Relaxed structures from a DFT study of SiH4 adsorbed on Si-terminated CoSi2(111) precovered with 4.0 (Cp) per nm²

They can include metastable forms and reference structures, such as a clean host or a free molecule. Learned potentials proposed many of the starting structures, and made any amorphous part.

A slab (C30Co48H34Si97), relaxed in rev-vdW-DF2 with the first 72 atoms held:
209
Lattice="13.1029 0 0 -6.5515 11.3475 0 0 0 30" pbc="T T F"
Si 4.368 0 6
Si 10.919 0 6
Si 1.092 1.891 6
Si 7.643 1.891 6
Si -2.184 3.783 6
Si 4.368 3.783 6
Si 1.092 5.674 6
Si 7.643 5.674 6
Si -2.184 7.565 6
Si 4.368 7.565 6
Si -5.46 9.456 6
Si 1.092 9.456 6
Co 2.184 0 6.772
Co 8.735 0 6.772
Co -1.092 1.891 6.772
Co 5.46 1.891 6.772
Co 2.184 3.783 6.772
Co 8.735 3.783 6.772
Co -1.092 5.674 6.772
Co 5.459 5.674 6.772
Co -4.368 7.565 6.772
Co 2.184 7.565 6.772
Co -1.092 9.456 6.772
Co 5.459 9.456 6.772
Si 0 0 7.544
Si 6.551 0 7.544
Si 3.276 1.891 7.544
Si 9.827 1.891 7.544
Si 0 3.783 7.544
Si 6.551 3.783 7.544
Si -3.276 5.674 7.544
Si 3.276 5.674 7.544
Si 0 7.565 7.544
Si 6.551 7.565 7.544
Si -3.276 9.456 7.544
Si 3.276 9.456 7.544
Si 2.184 0 9.088
Si 8.735 0 9.088
Si -1.092 1.891 9.088
Si 5.46 1.891 9.088
Si 2.184 3.783 9.088
Si 8.735 3.783 9.088
Si -1.092 5.674 9.088
Si 5.459 5.674 9.088
Si -4.368 7.565 9.088
Si 2.184 7.565 9.088
Si -1.092 9.456 9.088
Si 5.459 9.456 9.088
Co 0 0 9.861
Co 6.551 0 9.861
Co 3.276 1.891 9.861
Co 9.827 1.891 9.861
Co 0 3.783 9.861
Co 6.551 3.783 9.861
Co -3.276 5.674 9.861
Co 3.276 5.674 9.861
Co 0 7.565 9.861
Co 6.551 7.565 9.861
Co -3.276 9.456 9.861
Co 3.276 9.456 9.861
Si 4.368 0 10.633
Si 10.919 0 10.633
Si 1.092 1.891 10.633
Si 7.643 1.891 10.633
Si -2.184 3.783 10.633
Si 4.368 3.783 10.633
Si 1.092 5.674 10.633
Si 7.643 5.674 10.633
Si -2.184 7.565 10.633
Si 4.368 7.565 10.633
Si -5.46 9.456 10.633
Si 1.092 9.456 10.633
Si -0.006 0.021 12.168
Si 3.272 1.903 12.179
Si 9.845 1.883 12.183
Si -0.001 3.789 12.178
Si 6.548 3.781 12.175
Si 3.296 5.68 12.169
Si 9.822 5.654 12.181
Si -0.003 7.593 12.168
Si 6.553 7.551 12.168
Si -3.272 9.46 12.18
Si 3.293 9.465 12.18
Si 0.002 11.332 12.171
Co 4.367 0.002 12.944
Co 7.646 1.889 12.917
Co 1.102 5.705 12.895
Co -2.182 7.563 12.941
Co 4.39 7.553 12.944
Co 7.625 9.468 12.896
Co 10.946 0.018 13.002
Co 1.063 1.902 12.987
Co -2.166 3.761 12.981
Co 4.38 3.805 12.995
Co 7.623 5.667 12.99
Co 1.104 9.457 12.976
Si 2.178 3.805 13.627
Si -4.368 7.572 13.63
Si 2.183 0.012 13.661
Si 8.743 0 13.661
Si 5.467 1.882 13.662
Si 8.736 3.764 13.665
Si -1.09 5.683 13.656
Si 2.191 7.581 13.699
Si -1.089 9.456 13.719
Si 5.465 9.465 13.71
Si -1.087 1.895 13.83
Si 5.472 5.663 13.806
Si 7.629 1.875 15.238
Si 1.065 5.694 15.153
Si 4.374 7.569 15.182
Si -5.442 9.479 15.155
Si 1.084 1.868 15.334
Si 4.461 3.73 15.333
Si -2.171 3.773 15.316
Si 7.663 5.589 15.328
Si -2.17 7.55 15.282
Si 1.051 9.407 15.325
Si -2.175 11.326 15.292
Si 4.463 11.332 15.337
Co 5.488 1.827 15.926
Co 8.757 3.736 15.933
Co 2.21 3.797 15.877
Co -1.08 5.676 15.939
Co 8.726 7.553 15.892
Co -4.37 11.331 15.935
Co 2.224 11.323 15.923
Co 2.214 7.509 16.028
Co -1.153 9.436 16.071
Co 5.51 9.399 16.054
Co -1.064 1.914 16.308
Co 5.478 5.656 16.27
Si 3.238 5.635 16.449
Si 6.623 7.577 16.468
Si 9.772 1.854 16.602
Si 0.094 3.895 16.579
Si -3.354 9.443 16.576
Si 0.028 7.524 16.743
Si 3.256 9.487 16.688
Si 0.073 11.334 16.739
Si 3.289 1.907 16.767
Si -3.258 5.704 16.798
Si -6.466 11.262 16.806
Si 6.618 3.671 16.894
C 3.222 7.018 18.007
C 5.384 8.294 18.005
C 4.418 6.02 18.066
C 5.684 6.764 18.067
C 3.845 8.427 18.193
C -1.212 9.427 18.152
C -0.603 1.81 18.3
C 11.028 1.874 18.377
H 1.767 1.718 18.461
H 7.844 1.43 18.624
C -0.4 8.19 18.551
C -0.374 10.644 18.552
C -0.202 0.415 18.729
C 2.81 1.968 18.7
H -0.026 2.644 18.721
H 10.574 2.823 18.68
H 4.319 5.167 18.744
H 2.451 6.765 18.743
H 5.98 8.834 18.748
H -2.2 9.416 18.657
H 5.499 2.728 18.834
H 8.829 4.952 18.822
C 9.651 5.696 18.769
H 6.46 6.431 18.766
C 6.482 3.231 18.87
H 5.626 0.116 19.035
H -0.978 7.384 19.019
C 10.609 0.646 19.077
H 2.422 4.159 19.146
H 8.407 7.587 19.076
C 7.599 2.313 19.21
H 3.6 8.819 19.195
H 0.727 0.291 19.293
H 9.582 0.421 19.344
H -3.061 11.246 19.344
C 5.127 11.193 19.303
H -1.699 4.361 19.418
C -3.877 6.963 19.427
C 0.707 8.728 19.366
C 0.73 10.081 19.356
C 2.873 3.225 19.481
C 3.426 0.958 19.589
C -2.302 5.246 19.603
H 5.085 10.237 19.821
C 6.544 4.253 19.949
H 1.406 8.102 19.924
H 1.446 10.695 19.903
H 5.809 5.034 20.115
C 8.253 2.776 20.314
C -3.088 7.198 20.512
H -5.208 9.715 20.521
C -2.111 6.128 20.623
C 3.846 1.571 20.735
C 3.489 2.976 20.673
H 9.131 2.332 20.782
C 7.586 3.974 20.782
H -3.154 8.051 21.187
H -1.34 6.061 21.391
H 3.684 3.701 21.463
H 4.363 1.093 21.568
H 7.877 4.551 21.659
Si -5.352 10.151 21.942
H 0.689 0.201 21.988
H 6.786 9.24 22.625
H -4.027 10.065 22.618

A slab (C30Co48H34Si97), relaxed in rev-vdW-DF2 with the first 72 atoms held:
209
Lattice="13.1029 0 0 -6.5515 11.3475 0 0 0 30" pbc="T T F"
Si 4.368 0 6
Si 10.919 0 6
Si 1.092 1.891 6
Si 7.643 1.891 6
Si -2.184 3.783 6
Si 4.368 3.783 6
Si 1.092 5.674 6
Si 7.643 5.674 6
Si -2.184 7.565 6
Si 4.368 7.565 6
Si -5.46 9.456 6
Si 1.092 9.456 6
Co 2.184 0 6.772
Co 8.735 0 6.772
Co -1.092 1.891 6.772
Co 5.46 1.891 6.772
Co 2.184 3.783 6.772
Co 8.735 3.783 6.772
Co -1.092 5.674 6.772
Co 5.459 5.674 6.772
Co -4.368 7.565 6.772
Co 2.184 7.565 6.772
Co -1.092 9.456 6.772
Co 5.459 9.456 6.772
Si 0 0 7.544
Si 6.551 0 7.544
Si 3.276 1.891 7.544
Si 9.827 1.891 7.544
Si 0 3.783 7.544
Si 6.551 3.783 7.544
Si -3.276 5.674 7.544
Si 3.276 5.674 7.544
Si 0 7.565 7.544
Si 6.551 7.565 7.544
Si -3.276 9.456 7.544
Si 3.276 9.456 7.544
Si 2.184 0 9.088
Si 8.735 0 9.088
Si -1.092 1.891 9.088
Si 5.46 1.891 9.088
Si 2.184 3.783 9.088
Si 8.735 3.783 9.088
Si -1.092 5.674 9.088
Si 5.459 5.674 9.088
Si -4.368 7.565 9.088
Si 2.184 7.565 9.088
Si -1.092 9.456 9.088
Si 5.459 9.456 9.088
Co 0 0 9.861
Co 6.551 0 9.861
Co 3.276 1.891 9.861
Co 9.827 1.891 9.861
Co 0 3.783 9.861
Co 6.551 3.783 9.861
Co -3.276 5.674 9.861
Co 3.276 5.674 9.861
Co 0 7.565 9.861
Co 6.551 7.565 9.861
Co -3.276 9.456 9.861
Co 3.276 9.456 9.861
Si 4.368 0 10.633
Si 10.919 0 10.633
Si 1.092 1.891 10.633
Si 7.643 1.891 10.633
Si -2.184 3.783 10.633
Si 4.368 3.783 10.633
Si 1.092 5.674 10.633
Si 7.643 5.674 10.633
Si -2.184 7.565 10.633
Si 4.368 7.565 10.633
Si -5.46 9.456 10.633
Si 1.092 9.456 10.633
Si -0.006 0.017 12.165
Si 3.289 1.911 12.185
Si 9.836 1.888 12.191
Si -0.007 3.788 12.17
Si 6.566 3.787 12.168
Si 3.282 5.679 12.169
Si 9.811 5.671 12.178
Si 0.002 7.572 12.173
Si 6.55 7.561 12.17
Si 3.278 9.441 12.175
Si -3.279 9.46 12.177
Si 0.013 11.333 12.171
Co 4.371 0.001 12.927
Co 7.649 1.893 12.938
Co 1.097 5.681 12.95
Co 4.377 7.547 12.947
Co -2.185 7.567 12.937
Co -5.471 9.476 12.923
Co 4.373 11.34 12.947
Co 1.091 1.899 12.963
Co 4.402 3.817 12.978
Co 10.915 3.784 12.969
Co 7.619 5.674 12.997
Co 1.101 9.451 12.975
Si 5.471 1.886 13.649
Si 2.193 3.795 13.623
Si -4.37 7.577 13.637
Si 2.189 0.016 13.68
Si -1.091 1.888 13.681
Si 8.73 3.779 13.691
Si -1.099 5.681 13.669
Si 2.175 7.569 13.722
Si -1.088 9.449 13.698
Si 5.456 9.464 13.701
Si 2.191 11.337 13.674
Si 5.473 5.68 13.804
Si 4.358 7.576 15.187
Si -5.478 9.529 15.2
Si -2.168 11.326 15.229
Si 1.081 1.898 15.321
Si 7.666 1.885 15.267
Si -2.185 3.795 15.332
Si 4.49 3.772 15.29
Si 1.026 5.643 15.263
Si 7.663 5.625 15.327
Si -2.183 7.541 15.273
Si 1.041 9.397 15.324
Si 4.425 11.323 15.283
Co 5.497 1.848 15.915
Co 2.26 3.792 15.869
Co -1.113 5.66 15.948
Co 8.711 7.603 15.892
Co 2.201 11.318 15.945
Co 2.186 0.007 15.978
Co -1.086 1.91 15.954
Co 8.742 3.76 15.97
Co -1.163 9.441 16.036
Co 5.471 9.414 16.038
Co 2.189 7.512 16.052
Co 5.483 5.68 16.287
Si 3.318 1.88 16.538
Si 3.248 5.653 16.457
Si 6.608 7.609 16.493
Si 9.832 1.852 16.592
Si -3.33 9.46 16.582
Si 3.231 9.5 16.682
Si 0.043 11.336 16.689
Si 0.094 3.802 16.784
Si -3.304 5.734 16.787
Si -0.017 7.521 16.752
Si 6.547 11.338 16.794
Si 6.587 3.687 16.888
C 3.199 7.095 17.997
C 5.365 8.343 18.01
C 4.378 6.074 18.075
C 5.656 6.811 18.094
C -1.391 9.491 18.119
C 3.837 8.485 18.198
C -0.588 8.249 18.518
C -0.528 10.703 18.484
H 7.787 1.395 18.57
H 8.32 5.195 18.576
H 5.403 2.695 18.74
C 9.307 5.685 18.698
H 2.416 6.84 18.712
H 5.956 8.905 18.738
H -2.358 9.51 18.667
C -0.057 0.167 18.753
H 0.264 1.221 18.78
C 6.393 3.184 18.841
C 0.404 3.716 18.759
H 4.252 5.242 18.773
H 6.411 6.488 18.82
H 5.484 0.2 18.938
H 1.971 2.036 18.934
H -1.2 7.472 18.995
H 10.827 0.547 19.133
H -0.501 3.163 19.076
H 8.577 7.814 19.093
C 7.488 2.238 19.188
C 1.667 3.046 19.195
H 3.605 8.897 19.196
H 10.483 3.844 19.318
C 0.537 8.785 19.316
C 0.582 10.137 19.283
H -4.625 10.556 19.337
C 0.477 5.041 19.426
H -0.316 5.775 19.368
C -3.925 6.972 19.434
C 11.742 0.053 19.46
C 10.199 4.868 19.555
C -5.68 10.69 19.572
H 1.26 8.154 19.832
H 1.35 10.752 19.756
C 2.365 3.884 20.012
C 6.417 4.158 19.97
H 5.698 4.957 20.128
H 3.837 1.151 20.235
C 1.622 5.12 20.161
C 8.089 2.639 20.342
H 3.317 3.657 20.493
C -3.187 6.9 20.578
C 6.742 10.185 20.641
C 5.359 10.63 20.573
C -2.55 5.596 20.651
H 8.945 2.161 20.819
C 7.411 3.819 20.838
H 1.923 5.956 20.794
H -2.564 10.278 21.198
H -3.08 7.691 21.321
H 4.589 10.382 21.304
H 7.157 9.547 21.422
Si 4.114 0.39 21.487
H -1.89 5.266 21.454
H 7.663 4.347 21.757
H 5.499 0.688 21.948
H 3.127 0.781 22.531

A slab (C30Co48H34Si97), relaxed in rev-vdW-DF2 with the first 72 atoms held:
209
Lattice="13.1029 0 0 -6.5515 11.3475 0 0 0 30" pbc="T T F"
Si 4.368 0 6
Si 10.919 0 6
Si 1.092 1.891 6
Si 7.643 1.891 6
Si -2.184 3.783 6
Si 4.368 3.783 6
Si 1.092 5.674 6
Si 7.643 5.674 6
Si -2.184 7.565 6
Si 4.368 7.565 6
Si -5.46 9.456 6
Si 1.092 9.456 6
Co 2.184 0 6.772
Co 8.735 0 6.772
Co -1.092 1.891 6.772
Co 5.46 1.891 6.772
Co 2.184 3.783 6.772
Co 8.735 3.783 6.772
Co -1.092 5.674 6.772
Co 5.459 5.674 6.772
Co -4.368 7.565 6.772
Co 2.184 7.565 6.772
Co -1.092 9.456 6.772
Co 5.459 9.456 6.772
Si 0 0 7.544
Si 6.551 0 7.544
Si 3.276 1.891 7.544
Si 9.827 1.891 7.544
Si 0 3.783 7.544
Si 6.551 3.783 7.544
Si -3.276 5.674 7.544
Si 3.276 5.674 7.544
Si 0 7.565 7.544
Si 6.551 7.565 7.544
Si -3.276 9.456 7.544
Si 3.276 9.456 7.544
Si 2.184 0 9.088
Si 8.735 0 9.088
Si -1.092 1.891 9.088
Si 5.46 1.891 9.088
Si 2.184 3.783 9.088
Si 8.735 3.783 9.088
Si -1.092 5.674 9.088
Si 5.459 5.674 9.088
Si -4.368 7.565 9.088
Si 2.184 7.565 9.088
Si -1.092 9.456 9.088
Si 5.459 9.456 9.088
Co 0 0 9.861
Co 6.551 0 9.861
Co 3.276 1.891 9.861
Co 9.827 1.891 9.861
Co 0 3.783 9.861
Co 6.551 3.783 9.861
Co -3.276 5.674 9.861
Co 3.276 5.674 9.861
Co 0 7.565 9.861
Co 6.551 7.565 9.861
Co -3.276 9.456 9.861
Co 3.276 9.456 9.861
Si 4.368 0 10.633
Si 10.919 0 10.633
Si 1.092 1.891 10.633
Si 7.643 1.891 10.633
Si -2.184 3.783 10.633
Si 4.368 3.783 10.633
Si 1.092 5.674 10.633
Si 7.643 5.674 10.633
Si -2.184 7.565 10.633
Si 4.368 7.565 10.633
Si -5.46 9.456 10.633
Si 1.092 9.456 10.633
Si 6.552 0.007 12.179
Si 3.273 1.87 12.18
Si 9.847 1.896 12.169
Si 0.001 3.768 12.167
Si 6.549 3.81 12.169
Si -3.258 5.683 12.18
Si 3.281 5.678 12.179
Si 6.556 7.55 12.172
Si -0.006 7.588 12.168
Si -3.258 9.449 12.184
Si 3.274 9.468 12.179
Si 6.549 11.345 12.175
Co 7.653 1.921 12.897
Co -2.162 3.769 12.943
Co 4.371 3.78 12.942
Co 1.074 5.688 12.894
Co 4.37 7.567 12.944
Co -5.456 9.454 12.917
Co 10.932 0.022 12.995
Co 1.073 1.884 12.989
Co 7.657 5.674 12.976
Co -2.157 7.584 13.001
Co 1.065 9.467 12.987
Co -2.163 11.324 12.983
Si 8.73 0.023 13.631
Si 2.183 3.792 13.618
Si 5.461 1.899 13.662
Si 8.742 3.797 13.7
Si -1.087 5.682 13.706
Si 5.465 5.673 13.72
Si -4.36 7.564 13.663
Si 2.185 7.578 13.66
Si 5.469 9.447 13.664
Si -4.365 11.329 13.667
Si -1.078 1.879 13.804
Si -1.084 9.458 13.832
Si 7.615 1.909 15.156
Si -2.18 3.784 15.179
Si 1.11 5.702 15.152
Si 7.637 9.441 15.238
Si 1.116 1.802 15.326
Si 4.387 3.766 15.284
Si 7.607 5.625 15.327
Si -2.087 7.548 15.336
Si 4.385 7.546 15.293
Si 1.089 9.434 15.334
Si -2.161 11.33 15.316
Si 4.462 11.292 15.334
Co 8.764 0.013 15.882
Co 5.468 1.89 15.948
Co 2.173 3.774 15.874
Co -4.322 7.542 15.926
Co 2.188 7.551 15.933
Co 5.495 9.394 15.928
Co -4.335 11.3 15.936
Co 8.766 3.724 16.029
Co -1.043 5.615 16.048
Co 5.405 5.652 16.074
Co -1.069 1.869 16.267
Co -1.056 9.469 16.311
Si 0.069 3.792 16.45
Si 9.792 1.851 16.451
Si 6.647 0.114 16.586
Si 3.201 5.662 16.561
Si -3.322 9.419 16.608
Si 6.579 3.739 16.748
Si 9.809 5.703 16.689
Si 6.63 7.552 16.741
Si 3.286 1.928 16.796
Si 0.092 7.472 16.803
Si 3.295 9.47 16.775
Si -6.475 11.235 16.895
C 9.781 3.229 18.008
C -1.165 4.512 17.995
C 10.98 2.236 18.064
C -0.859 2.984 18.059
C 10.401 4.641 18.19
C 5.355 5.644 18.158
C -0.561 9.341 18.296
C -2.028 9.44 18.389
H 1.792 9.28 18.497
C 6.16 4.404 18.56
C 6.196 6.858 18.555
H 7.869 8.998 18.631
H 10.888 1.383 18.744
H 9.013 2.975 18.747
H -0.568 5.056 18.735
H 4.364 5.64 18.653
C -0.181 7.941 18.732
C 2.837 9.536 18.716
H 0.04 10.17 18.69
H -2.462 10.401 18.68
H 2.186 1.266 18.803
C 3.023 1.993 18.756
H -0.08 2.655 18.756
H 5.527 10.294 18.841
C 6.508 10.801 18.871
H 5.579 3.601 19.032
H 1.804 3.913 18.983
H 5.65 7.677 19.044
H 9.009 0.385 19.135
C -2.466 8.223 19.095
H 10.159 5.033 19.194
C -5.477 9.883 19.214
C -1.413 7.399 19.315
H 0.748 7.801 19.297
C 2.602 3.284 19.372
C 7.274 4.939 19.366
C 7.305 6.292 19.351
H 3.518 7.475 19.387
H -3.495 8.023 19.375
H 4.722 0.64 19.49
C 2.916 10.805 19.477
C 4.136 1.543 19.636
C 3.466 8.539 19.613
H -1.47 6.45 19.843
C 0.018 0.478 19.949
H 7.973 4.312 19.922
H 8.03 6.904 19.888
H -0.715 1.26 20.111
C -4.824 10.348 20.318
C 3.361 3.531 20.474
C 4.316 2.448 20.639
C 3.905 9.168 20.741
C 3.553 10.574 20.662
C 1.059 0.198 20.784
H 6.679 0.204 20.841
H -3.947 9.905 20.79
H 3.28 4.4 21.128
H 5.064 2.385 21.43
H 0.582 9.206 21.35
H 3.764 11.312 21.437
H 4.431 8.703 21.575
H 1.35 0.777 21.66
Si 0.076 10.497 21.892
H -1.339 10.329 22.338
H 0.913 10.92 23.051

A slab (C30Co48H34Si97), relaxed in rev-vdW-DF2 with the first 72 atoms held:
209
Lattice="13.1029 0 0 -6.5515 11.3475 0 0 0 30" pbc="T T F"
Si 4.368 0 6
Si 10.919 0 6
Si 1.092 1.891 6
Si 7.643 1.891 6
Si -2.184 3.783 6
Si 4.368 3.783 6
Si 1.092 5.674 6
Si 7.643 5.674 6
Si -2.184 7.565 6
Si 4.368 7.565 6
Si -5.46 9.456 6
Si 1.092 9.456 6
Co 2.184 0 6.772
Co 8.735 0 6.772
Co -1.092 1.891 6.772
Co 5.46 1.891 6.772
Co 2.184 3.783 6.772
Co 8.735 3.783 6.772
Co -1.092 5.674 6.772
Co 5.459 5.674 6.772
Co -4.368 7.565 6.772
Co 2.184 7.565 6.772
Co -1.092 9.456 6.772
Co 5.459 9.456 6.772
Si 0 0 7.544
Si 6.551 0 7.544
Si 3.276 1.891 7.544
Si 9.827 1.891 7.544
Si 0 3.783 7.544
Si 6.551 3.783 7.544
Si -3.276 5.674 7.544
Si 3.276 5.674 7.544
Si 0 7.565 7.544
Si 6.551 7.565 7.544
Si -3.276 9.456 7.544
Si 3.276 9.456 7.544
Si 2.184 0 9.088
Si 8.735 0 9.088
Si -1.092 1.891 9.088
Si 5.46 1.891 9.088
Si 2.184 3.783 9.088
Si 8.735 3.783 9.088
Si -1.092 5.674 9.088
Si 5.459 5.674 9.088
Si -4.368 7.565 9.088
Si 2.184 7.565 9.088
Si -1.092 9.456 9.088
Si 5.459 9.456 9.088
Co 0 0 9.861
Co 6.551 0 9.861
Co 3.276 1.891 9.861
Co 9.827 1.891 9.861
Co 0 3.783 9.861
Co 6.551 3.783 9.861
Co -3.276 5.674 9.861
Co 3.276 5.674 9.861
Co 0 7.565 9.861
Co 6.551 7.565 9.861
Co -3.276 9.456 9.861
Co 3.276 9.456 9.861
Si 4.368 0 10.633
Si 10.919 0 10.633
Si 1.092 1.891 10.633
Si 7.643 1.891 10.633
Si -2.184 3.783 10.633
Si 4.368 3.783 10.633
Si 1.092 5.674 10.633
Si 7.643 5.674 10.633
Si -2.184 7.565 10.633
Si 4.368 7.565 10.633
Si -5.46 9.456 10.633
Si 1.092 9.456 10.633
Si 6.552 0.005 12.178
Si 3.272 1.87 12.181
Si 9.849 1.896 12.169
Si 0.003 3.766 12.168
Si 6.549 3.809 12.168
Si -3.257 5.681 12.18
Si 3.28 5.676 12.18
Si 6.555 7.548 12.172
Si -0.005 7.584 12.168
Si -3.257 9.447 12.183
Si 3.273 9.466 12.179
Si 6.549 11.344 12.175
Co 7.655 1.92 12.894
Co -2.16 3.768 12.944
Co 4.371 3.779 12.941
Co 1.075 5.683 12.896
Co 4.368 7.565 12.944
Co -5.456 9.452 12.916
Co 10.933 0.021 12.995
Co 1.073 1.882 12.99
Co 7.657 5.673 12.976
Co -2.156 7.581 13.002
Co 1.064 9.465 12.987
Co -2.164 11.324 12.982
Si 8.73 0.021 13.627
Si 2.185 3.788 13.631
Si 5.463 1.898 13.655
Si 8.745 3.796 13.699
Si -1.085 5.68 13.71
Si 5.464 5.671 13.719
Si -4.359 7.562 13.66
Si 2.184 7.575 13.661
Si 5.468 9.445 13.662
Si -4.365 11.327 13.665
Si -1.077 1.878 13.806
Si -1.086 9.457 13.831
Si 7.62 1.907 15.152
Si -2.175 3.783 15.182
Si 1.112 5.692 15.155
Si 7.632 9.435 15.238
Si 1.114 1.802 15.328
Si 4.385 3.763 15.282
Si 7.605 5.621 15.325
Si -2.086 7.545 15.337
Si 4.379 7.54 15.292
Si 1.086 9.43 15.334
Si -2.168 11.334 15.316
Si 4.463 11.291 15.333
Co 8.764 0.01 15.878
Co 5.474 1.89 15.937
Co 2.177 3.765 15.893
Co -4.325 7.536 15.923
Co 2.184 7.544 15.934
Co 5.491 9.388 15.926
Co -4.343 11.296 15.932
Co 8.769 3.722 16.028
Co -1.039 5.612 16.054
Co 5.401 5.649 16.071
Co -1.07 1.869 16.27
Co -1.062 9.474 16.309
Si 9.792 1.848 16.45
Si 0.074 3.79 16.468
Si 6.648 0.108 16.579
Si 3.199 5.656 16.576
Si -3.328 9.414 16.602
Si 6.582 3.737 16.742
Si 9.811 5.7 16.689
Si 6.627 7.546 16.74
Si 3.297 1.917 16.797
Si 0.089 7.474 16.806
Si 3.291 9.468 16.767
Si -6.481 11.231 16.894
C 9.777 3.229 18.008
C -1.165 4.506 18.005
C 10.973 2.231 18.067
C -0.864 2.976 18.067
C 10.4 4.638 18.193
C 5.344 5.636 18.153
C -0.6 9.367 18.3
C -2.072 9.429 18.378
H 1.769 9.284 18.462
C 6.157 4.399 18.551
C 6.181 6.853 18.552
H 7.848 8.986 18.624
H 10.875 1.378 18.744
H 9.006 2.976 18.744
H -0.568 5.045 18.748
H 4.356 5.623 18.657
C -0.197 7.973 18.729
C 2.814 9.524 18.7
H -0.023 10.201 18.722
H -2.527 10.377 18.684
H 2.295 1.15 18.821
C 3.114 1.897 18.767
H -0.088 2.643 18.765
H 5.505 10.288 18.833
C 6.488 10.79 18.869
H 5.58 3.592 19.02
H 5.629 7.672 19.036
H 1.864 3.781 19.092
C -2.489 8.2 19.077
H 8.995 0.366 19.165
H 10.155 5.031 19.196
C -5.499 9.87 19.21
C -1.418 7.401 19.304
H 3.483 7.445 19.326
H 0.733 7.849 19.292
H -3.516 7.974 19.345
H 4.876 0.565 19.399
C 2.687 3.158 19.436
C 7.264 4.938 19.366
C 7.286 6.291 19.356
C 2.889 10.774 19.491
C 4.269 1.446 19.594
C 3.426 8.502 19.58
H -1.459 6.446 19.824
C 0 0.464 19.949
H 7.963 4.313 19.924
H 8.001 6.905 19.903
H 12.368 1.245 20.115
C -4.845 10.331 20.315
C 3.479 3.388 20.52
H 1.347 5.911 20.532
C 4.46 2.321 20.62
C 3.855 9.103 20.729
C 3.507 10.511 20.679
C 1.04 0.182 20.783
H -3.968 9.885 20.783
H 3.411 4.236 21.201
H 5.235 2.251 21.384
H 3.71 11.229 21.474
H 4.372 8.616 21.556
H 1.332 0.758 21.661
Si 1.193 6.374 21.943
H 0.743 7.793 21.96
H 0.174 5.517 22.617
H 2.498 6.239 22.648
